DFT results

- half-Heusler RuZrSb: r²SCAN+rVV10 density 8.34 g/cm³, energy above competing phases 78 meV/atom, cohesive energy 5.78 eV/atom, states at Fermi level 1.31 per eV per atom
- LiBi3O6 (space group R3): r²SCAN+rVV10 density 8.75 g/cm³, cohesive energy 3.97 eV/atom
- Pt2Ba2SiI2 (space group I4/mmm, No. 139): r²SCAN+rVV10 density 7.28 g/cm³, energy above competing phases 157 meV/atom, cohesive energy 4.79 eV/atom, states at Fermi level 0.22 per eV per atom
- chromium platinum phosphide CrPt5P (space group P4/mmm, No. 123): DFT-r2SCAN density 16.65 g/cm³, energy above competing phases -9 meV/atom, cohesive energy 5.46 eV/atom, states at Fermi level 0.70 per eV per atom
- gallium aluminum tungsten oxide GaAlWO6 (space group P-42_1m, No. 113): r²SCAN+rVV10 density 7.01 g/cm³, energy above competing phases 15 meV/atom, cohesive energy 6.14 eV/atom
- Rb2CF6 (space group I-42m): DFT-r2SCAN density 2.95 g/cm³, cohesive energy 3.95 eV/atom
- actinium rhodium germanide AcRhGe (space group P4/nmm, No. 129): DFT-r2SCAN density 8.78 g/cm³, energy above competing phases 112 meV/atom, cohesive energy 5.11 eV/atom, states at Fermi level 0.29 per eV per atom
- gallium antimonate (space group P-42_1m, No. 113): optB86b-vdW density 6.39 g/cm³, energy above competing phases -92 meV/atom [experiment: GaSbO4 (rutile, P42/mnm): density 6.54 g/cm³]